According to DFT (r2SCAN), a (213)-oriented surface of Fe₅SiB₂ [I4/mcm] has a surface energy of 2.4 J/m².